Computed values

With r2SCAN+D3(BJ), we obtain for a two-dimensional crystal of ErHCl in R-3m, rhombohedral (1-layer slab) (remark: doubtful) a work function of 4.02 eV. With MGGAC, we obtain for the (101) surface plane of In4RhSc5 in P4/mmm, tetragonal (12.5-Å-thick slab) (remark: doubtful) a work function of 3.59 eV.